DFT results

Compound	Case	Functional	Remark	¹¹⁵In nuclear quadrupole coupling constant (C_Q) [MHz]
In-Ga-Zn oxide (amorphous, 1:1:4 metal atomic ratio)	In atom (bonded to 5 O; 2.00 Å from the defect) at an O vacancy (charge +2; the missing O was bonded to 1 In and 3 Zn; nearest metals In at 2.0 Å, Zn at 2.4 Å, Zn at 2.4 Å, Zn at 2.5 Å and Zn at 3.1 Å)	LAK on r2SCAN geometries	such values missed their lab check, which had only other elements; a learned potential made the glass	104